First-principles data

We ran r2SCAN on a self-trapped hole polaron in Sc$_{3}$YO$_{6}$ (space group Ia$\bar{3}$) and found that its polaron binding energy is 0.48 eV, its level position above the VBM is 1.58 eV and its distortion energy E$_{dist}$ is 1.10 eV. We ran r2SCAN on an electron trapped by its own lattice distortion in scheelite lutetium orthoniobate (space group I4$_{1}$/a) and found that its polaron binding energy is 0.67 eV, its energy level below the conduction band minimum is 1.54 eV, its distortion energy E$_{dist}$ is 0.87 eV and its hopping barrier is 0.25 eV. We ran r2SCAN on a self-trapped hole polaron in Ti$_{3}$PbO$_{7}$ (space group P2$_{1}$/m) and found that its polaron binding energy is 0.41 eV, its level position above the VBM is 1.20 eV, its distortion energy E$_{dist}$ is 0.79 eV and its hopping barrier is 0.10 eV. We ran r2SCAN on a self-trapped electron in Ca4Al6O13 (space group I-43m) (remark: no self-trapped carrier was found) and found that its polaron binding energy is 0.00 eV. When a self-trapped hole in K2Na4Be2O5 (space group P42/mnm) is calculated with r2SCAN, the polaron binding energy is 0.70 eV, the level position above the VBM is 1.66 eV, the distortion energy E$_{dist}$ is 0.96 eV and the hopping barrier is 0.25 eV. When a self-trapped electron in LiMg2RuH7 (space group P63/mmc) is calculated with r2SCAN (remark: no self-trapped carrier was found), the polaron binding energy is 0.00 eV. We ran r2SCAN on a self-trapped hole polaron in Al$_{2}$BaSb$_{2}$O$_{7}$ (space group R32) and found that its polaron binding energy is 0.65 eV, its level position above the VBM is 2.07 eV, its distortion energy E$_{dist}$ is 1.42 eV and its hopping barrier is 0.22 eV. We ran r2SCAN on a self-trapped hole in PKU-5 (Al4B6O15) and found that its polaron binding energy is 0.89 eV, its level position above the VBM is 2.21 eV and its distortion energy E$_{dist}$ is 1.32 eV.